Computed values

trigonal sulfur (S) (space group #152) | PW91 (remark: doubtful: it relaxed to a cell whose proportions differ from the given one's by over 8%; without LO-TO splitting) | top zone-centre optical mode: 464 cm^-1; vs measured: S (orthorhombic (rhombic), Fddd): highest zone-centre phonon 473 cm⁻¹ (polycrystal, 300 K, Raman-active Ag internal mode, Raman scattering)
cubic lanthanum hexaboride (LaB6) (space group #221), on the lattice of EuB6 | r²SCAN (remark: without LO-TO splitting) | top zone-centre optical mode: 1257 cm^-1; vs measured: unstrained LaB6 (Pm-3m): highest zone-centre phonon 1256 cm⁻¹ (single crystal, A1g mode, highest of the Raman-active modes, Raman scattering)
cubic CuTa (space group #221) | PET-OMAD-S (machine-learned potential) (remark: without LO-TO splitting) | top zone-centre optical mode: 165 cm^-1
tetragonal ordered PbHf0.5Zr0.5O3 (space group #123), at 4 GPa | LDA (remark: without LO-TO splitting) | top zone-centre optical mode: 817 cm^-1